Simulation summary

Sb6S2Se2Te5 (P-1), neutral Sb_{Se}, calculated in a cell of 30 atoms; rVV10; mean radial displacement of the defect's first coordination shell (positive outward): 0.022 angstrom; maximum host-atom displacement: 0.379 angstrom
TiMo3Se5Te3 (P1), neutral V_{Mo} (site 1 of 3), calculated in a cell of 24 atoms; r2SCAN+rVV10; mean radial displacement of the defect's first coordination shell (positive outward): -0.024 angstrom; maximum host-atom displacement: 0.288 angstrom